Q: What does MACE-MPA-0 (machine-learned potential) give for Ni2B (P63/mmc)?
A: The elastic stiffness coefficient c44 is 70.03 GPa, the Poisson's ratio (Voigt–Reuss–Hill average) is 0.354, the polycrystalline P-wave velocity is 5.859 km/s, the polycrystalline transverse sound velocity is 2.785 km/s and the Debye characteristic temperature from elastic data is 445.0 K.

Q: What does SevenNet-0 (machine-learned potential) give for HoSb2O4Cl (#123)?
A: The elastic stiffness coefficient c44 is 12.66 GPa, the Poisson's ratio (Voigt–Reuss–Hill average) is 0.316, the polycrystalline P-wave velocity is 4.128 km/s, the polycrystalline transverse sound velocity is 2.141 km/s and the Debye characteristic temperature from elastic data is 283.5 K.

Q: What does MACE-MPA-0 (machine-learned potential) give for V2MoCrN4 (#187)?
A: The elastic stiffness coefficient c44 is 104.9 GPa, the Poisson's ratio (Voigt–Reuss–Hill average) is 0.316, the polycrystalline P-wave velocity is 7.910 km/s, the polycrystalline transverse sound velocity is 4.102 km/s and the Debye characteristic temperature from elastic data is 655.6 K.

Task: estimate the PET-MAD-S 1.6 (machine-learned potential) result for MgSnCl6 (P312).
Answer: elastic stiffness coefficient c44 23.35 GPa, Poisson's ratio (Voigt–Reuss–Hill average) 0.250, polycrystalline P-wave velocity 4.634 km/s, polycrystalline transverse sound velocity 2.676 km/s and Debye characteristic temperature from elastic data 309.9 K